First-principles data

r2SCAN gives Zr2Pt3Zn (space group P4mm) a states at the Fermi level per eV per atom of its element (Zr 4d) of 0.54, a states at the Fermi level per eV per atom of its element (Pt 5d) of 0.14 and a states at the Fermi level per eV per atom of its element (Zn 3d) of 0.003.